DFT results

orthorhombic Y2(SO4)3 (space group #21) | r²SCAN | density 3.10 g/cm³ | energy above competing phases 60 meV/atom | cohesive energy 5.27 eV/atom; vs measured: Y2(SO4)3 (phase not stated): density 2.612 g/cm³